Formula, Space group, Case, Theory, Harmonic mean of the directional hole effective masses [m₀]
Zn3Hg2Cd3S8, P3m1, -, GLLB-SC, 0.438
SnZrS2Se2, P3m1, "(0001) biaxial strain, ε = +1.2%", GLLB-SC, 0.803